First-principles data

- h-BN (P63/mmc), Be on B's site next to Be on B's site, at the measured lattice, charge -1, spin 1/2, about C2 symmetry, nucleus: B with 3 N at 1.42 to 1.45 Å, 3.13 Å from the atom with the most spin: hybrid DFT (HSE06) (remark: in a test radical the isotropic part was over 25% off the all-electron value) isotropic ¹¹B hyperfine coupling a -0.76 MHz, axial ¹¹B hyperfine coupling b (A∥ = a + 2b) -0.49 MHz